DFT results

Formula	Symmetry	Case	Theory	Remark	Result
CuPt2Y	P4/mmm, #123	neutral Pt-site vacancy, supercell of 32 atoms	DFT-PBEsol	doubtful	density of states within about 0.4 eV of the Fermi level 0.222 states/eV per atom
PdTa2(100)	P4/nmm, #129	film 8.2 angstroms in thickness	PET-MAD-S 1.6 (machine-learned potential)	-	surface energy 2.71 J/m2
Zn3Mg2S4Te	R3m, #160	-	DFT-PBEsol	-	elastic constant C44 8.13 GPa; Poisson's ratio (Hill average) 0.370; longitudinal speed of sound in a polycrystal 4.730 km/s; transverse speed of sound in a polycrystal 2.149 km/s; elastic Debye temperature 256.6 K
Al9FeMg3Si5	P-62m, #189	Cd-for-Al substitution (3-fold site), 1/18 substitution	AM05	doubtful: it includes the strain energy of another functional's geometry	substitution energy 0.91 eV
Ga2Au2Ba(100)	I4/mmm, #139	film 6.8 angstroms in thickness	DFT-HSE06	-	calculated band gap 0.00 eV
Sn2AuNi2(11-20)	P3m1, #156	film 4.3 angstroms in thickness	DFT (LDA)	-	calculated band gap 0.00 eV
ordered Zr0.5Ti0.5Se2	P2/m, #10	As-for-Se substitution (next to 1 Ti and 2 Zr), 1/16 substitution	DFT-r2SCAN	doubtful: it includes the strain energy of another functional's geometry	substitution energy 1.98 eV
ScNbCo2Sb2	Pmn21	-	PET-OMat-S (machine-learned potential)	-	lowest optical phonon at the zone centre (negative if imaginary) 96.32 cm⁻¹